Calculated properties

At the ωB97X-D3(BJ) level, the transition state for the gas-phase silylation reaction WCl5 + Si2H6 → W(SiH3)Cl4 + SiH3Cl (reaction path with spin multiplicity 2) shows a Si-Cl distance (forming bond) of 2.24 Å and a Si-Cl Mayer bond order (forming bond) of 0.75.